formula & system & theory & remark & Arrhenius activation energy E$_{a}$,des for desorption of the intact molecule, T = 250 °C [eV] & log10 of the first-order rate constant for molecular desorption in s⁻¹ at 150 °C & log10 of the first-order rate constant for molecular desorption in s⁻¹ at 250 °C & log10 of the first-order rate constant for molecular desorption in s⁻¹ at 350 °C \\
\hline
dehydrated surface of amorphous SiO$_{2}$ bearing strained, exposed Si centers and 1.4 free OH groups per square nanometer & HfCl4 adsorbed on a full inhibitor layer of butanethiol (bound by BuSH → C4H9S* + H*; 0.7 per nm²), 1.45 nm² periodic slab model & transition-state theory on rev-vdW-DF2//r²SCAN+rVV10 & not checked against measurements; one patch of a glass that a learned potential made; the slab has a lower form; with estimated vibrations & 0.81 & 8.1 & 9.9 & 11.2 \\